gas-phase ion-pair formation e⁻ + SiH3(NEt2) → SiH3⁻ + NEt2⁺ (rearranged) + e⁻ / ωB97M-V//ωB97X-D3(BJ) (remark: not checked against measurements) / minimum energy thermochemically required for the reaction at 0 K: 7.43 eV
gas-phase ion-pair process e⁻ + WF(NH2) → WF⁺ + NH2⁻ + e⁻ / r2SCAN-D4//ωB97X-D3(BJ) (remark: not checked against measurements; a ground state's spin is unsure) / minimum energy thermochemically required for the reaction at 0 K: 11.57 eV
gas-phase dissociative electron attachment e⁻ + MoCl5(NMe3) → MoCl5⁻ + NMe3 / r2SCAN-D4//ωB97X-D3(BJ) (remark: not checked against measurements) / minimum energy thermochemically required for the reaction at 0 K: -3.05 eV
gas-phase dissociative electron attachment e⁻ + PH(tBu) → P(tBu)⁻ + H / ωB97M-V//ωB97X-D3(BJ) (remark: not checked against measurements) / minimum energy thermochemically required for the reaction at 0 K: 2.41 eV
ionizing electron collision that splits a free CBr molecule to give Br + C⁺ + 2e / CCSD(T)//ωB97X-D3(BJ) (remark: not checked against measurements) / minimum energy thermochemically required for the reaction at 0 K: 14.52 eV
gas-phase ion-pair process e⁻ + RuO(OH)2 → RuO(OH)⁺ + OH⁻ + e⁻ / B2GP-PLYP-D3(BJ)//ωB97X-D3(BJ) (remark: not checked against measurements; a ground state's spin is unsure) / minimum energy thermochemically required for the reaction at 0 K: 9.83 eV
the gas-phase dissociative ionization e⁻ + BMeI → BMe + I⁺ + 2 e⁻ / CCSD(T)//ωB97X-D3(BJ) (remark: not checked against measurements) / minimum energy thermochemically required for the reaction at 0 K: 12.56 eV
dissociative electron capture by OsBr to give Os + Br⁻ in the gas phase / PBE0-D3(BJ)//ωB97X-D3(BJ) (remark: not checked against measurements; includes a large, rough spin-orbit shift) / minimum energy thermochemically required for the reaction at 0 K: -0.07 eV
gas-phase ion-pair formation e⁻ + InMe3(NH3) → InMe3⁻ + NH3⁺ + e⁻ / ωB97M-V//ωB97X-D3(BJ) (remark: not checked against measurements) / minimum energy thermochemically required for the reaction at 0 K: 10.54 eV
the gas-phase dissociative ionization e⁻ + AsF3 → AsF2⁺ + F + 2 e⁻ / B2GP-PLYP-D3(BJ)//ωB97X-D3(BJ) (remark: not checked against measurements) / minimum energy thermochemically required for the reaction at 0 K: 13.98 eV
gas-phase dissociative ionization e⁻ + PdCp → Pd⁺ + Cp + 2 e⁻ / B2GP-PLYP-D3(BJ)//ωB97X-D3(BJ) (remark: not checked against measurements; a structure keeps a stray imaginary mode) / minimum energy thermochemically required for the reaction at 0 K: 10.21 eV
electron-induced dipolar dissociation of gaseous CFBrI2 into I⁻ and CFBrI⁺ / ωB97M-V//ωB97X-D3(BJ) (remark: not checked against measurements) / minimum energy thermochemically required for the reaction at 0 K: 6.65 eV
the gas-phase dissociative electron attachment e⁻ + PCl2(NHMe) → PCl(NHMe) + Cl⁻ / B2GP-PLYP-D3(BJ)//ωB97X-D3(BJ) (remark: not checked against measurements) / minimum energy thermochemically required for the reaction at 0 K: -0.07 eV
the gas-phase ion-pair formation e⁻ + RhCl2(OH) → RhCl(OH)⁺ + Cl⁻ + e⁻ / CCSD(T)//ωB97X-D3(BJ) (remark: not checked against measurements; some of this molecule's thresholds have a large triples correction; a ground state's spin is unsure) / minimum energy thermochemically required for the reaction at 0 K: 8.54 eV
the gas-phase dissociative ionization e⁻ + SiH(CF3) → Si(CF3) + H⁺ + 2 e⁻ / PBE0-D3(BJ)//ωB97X-D3(BJ) (remark: not checked against measurements) / minimum energy thermochemically required for the reaction at 0 K: 16.74 eV
gas-phase DEA reaction RhF4 + e⁻ → RhF3 + F⁻ / B2GP-PLYP-D3(BJ)//ωB97X-D3(BJ) (remark: not checked against measurements) / minimum energy thermochemically required for the reaction at 0 K: -0.63 eV
gas-phase ion-pair formation e⁻ + Si(NMe2)2(OMe) → Si(NMe2)2⁺ + OCH3⁻ + e⁻ / B2GP-PLYP-D3(BJ)//ωB97X-D3(BJ) (remark: not checked against measurements) / minimum energy thermochemically required for the reaction at 0 K: 8.81 eV
gas-phase dissociative ionization e⁻ + Mo(NtBu)2Br2 → Mo(NtBu)2Br + Br⁺ + 2 e⁻ / PBE0-D3(BJ)//ωB97X-D3(BJ) (remark: not checked against measurements) / minimum energy thermochemically required for the reaction at 0 K: 15.40 eV
gas-phase dissociative ionization e⁻ + HfF3(NMe2) → HfF2(NMe2) + F⁺ + 2 e⁻ / ωB97M-V//ωB97X-D3(BJ) (remark: not checked against measurements) / minimum energy thermochemically required for the reaction at 0 K: 24.33 eV
gas-phase ion-pair formation e⁻ + MoCp(CO)3 → MoCp(CO)2⁻ + CO⁺ + e⁻ / B2GP-PLYP-D3(BJ)//ωB97X-D3(BJ) (remark: not checked against measurements) / minimum energy thermochemically required for the reaction at 0 K: 14.36 eV
gas-phase dissociative electron attachment e⁻ + AsH2(NHMe) → AsH(NHMe)⁻ + H / PBE0-D3(BJ)//ωB97X-D3(BJ) (remark: not checked against measurements) / minimum energy thermochemically required for the reaction at 0 K: 2.00 eV
gas-phase DEA reaction SF3Br + e⁻ → SF2Br + F⁻ / ωB97M-V//ωB97X-D3(BJ) (remark: not checked against measurements) / minimum energy thermochemically required for the reaction at 0 K: 0.42 eV
gas-phase dissociative ionization e⁻ + InHMe2 → InMe2⁺ + H + 2 e⁻ / B2GP-PLYP-D3(BJ)//ωB97X-D3(BJ) (remark: not checked against measurements) / minimum energy thermochemically required for the reaction at 0 K: 8.70 eV
gas-phase dissociative ionization e⁻ + InMe(dmp) → InMe⁺ + dmp + 2 e⁻, dmp: 3-dimethylaminopropyl / PBE0-D3(BJ)//ωB97X-D3(BJ) (remark: not checked against measurements) / minimum energy thermochemically required for the reaction at 0 K: 8.78 eV